Calculated properties

one Bi atom on free-standing monolayer 1T-PtSe2 with one Se vacancy in the upper face by rev-vdW-DF2 on r2SCAN+rVV10 geometries (remark: not checked against measurements; may not be converged) => Ea for penetration of the sheet from above, from the landing site 2.88 eV, bottom-to-top penetration barrier (Eb) from the as-landed adsorbed state 1.07 eV
Ti single atom on defective free-standing 1H-MoSe₂ monolayer with one missing Mo atom by r2SCAN+rVV10 (remark: not checked against measurements; the atom falls into the opening, which then holds it; leaving the opening costs more) => Eb for penetration through the sheet, from the landing site 0.00 eV
one Cr atom on free-standing pristine graphene, at 4% biaxial tension by r2SCAN+rVV10 (remark: not checked against measurements; assumes that the spin changes freely) => Eb for penetration through the sheet, from the landing site 6.15 eV
single Ta atom on freestanding 1H-MoS₂ monolayer with one S vacancy in the top S layer by RPBE on r2SCAN+rVV10 geometries (remark: not checked against measurements; from below, a trap on the path costs more to leave) => Ea for penetration of the sheet from above, from the landing site 3.32 eV, bottom-to-top penetration barrier (Eb) from the as-landed adsorbed state 1.75 eV
single Cu adatom on free-standing pristine monolayer h-BN under 4% biaxial tensile strain by RPBE on r2SCAN+rVV10 geometries (remark: not checked against measurements) => Eb for penetration through the sheet, from the landing site 5.55 eV
one Ta atom on free-standing pristine monolayer 1T-SnS2 by RPBE on r2SCAN+rVV10 geometries (remark: not checked against measurements; may not be converged; a trap on the path costs more to leave) => Eb for penetration through the sheet, from the landing site 1.83 eV
single tungsten adatom on suspended monolayer HfSe₂ (1T polytype) without defects by RPBE on r2SCAN+rVV10 geometries (remark: not checked against measurements) => Eb for penetration through the sheet, from the landing site 1.36 eV
1T-HfSe₂ monolayer, free-standing, with one top-side Se point vacancy and one Bi atom by r2SCAN+rVV10 (remark: not checked against measurements; may not be converged) => Ea for penetration of the sheet from above, from the landing site 4.38 eV, bottom-to-top penetration barrier (Eb) from the as-landed adsorbed state 1.76 eV